At the rSCAN level, FeGaPb (#216) (remark: not the ground state) shows a volume per atom of 20 Å³ per atom.

At the r2SCAN level, ordered Zn0.5Cd0.5Br2 (#17) shows a hole conductivity effective mass (directional harmonic mean) of 1.088 m_0.

According to LDA, O6Sc2Sr3 (#139) (remark: doubtful: it includes the strain energy of another functional's geometry) has a formation energy of -3.5 eV per atom.

At the LDA level, AsGa (#194) shows a density of states within about 0.2 eV of the Fermi energy of 0.433 states/eV per atom and a ⟨vF⟩ of 8.183 10⁵ m/s.